First-principles data

WC run on Ta6GaSi [#187] finished: DOS within ~0.2 eV of E_F = 1.260 states/eV per atom
r²SCAN run on Y3B [R-3m], on the lattice of Y3C finished: DOS within ~0.2 eV of E_F = 1.637 states/eV per atom, mean carrier speed at the Fermi energy = 1.921 10⁵ m/s
LDA run on GaCdBi2 [#225] (remark: doubtful) finished: DOS within ~0.2 eV of E_F = 0.465 states/eV per atom, mean carrier speed at the Fermi energy = 9.962 10⁵ m/s
GAM run on NiRh3Co4 [#99], -0.75% uniaxial strain along [110] finished: DOS within ~0.2 eV of E_F = 1.234 states/eV per atom, spin polarisation near the Fermi level = -42.24 %, largest local spin magnetic moment μ_spin = 1.922 Bohr magnetons
PBEsol run on ZrPd8 [#139] finished: DOS within ~0.2 eV of E_F = 0.944 states/eV per atom
HISS run on NbWMo2 [#225] finished: DOS within ~0.2 eV of E_F = 0.365 states/eV per atom, mean carrier speed at the Fermi energy = 8.724 10⁵ m/s
PBEsol run on Ti3VCrN5 [#160], +2% biaxial strain in the (0001) plane finished: DOS within ~0.2 eV of E_F = 0.502 states/eV per atom, spin polarisation near the Fermi level = -1.67 %, largest local spin magnetic moment μ_spin = 1.883 Bohr magnetons, strain-induced change in total energy = 12.42 meV per atom, average in-plane normal stress (+ tensile, − compressive) = 10.80 GPa
PBEsol run on La2Pd4GaAl3 [#115], -3.6% uniaxial strain along [001] (remark: doubtful) finished: DOS within ~0.2 eV of E_F = 0.603 states/eV per atom, strain-induced change in total energy = 3.532 meV per atom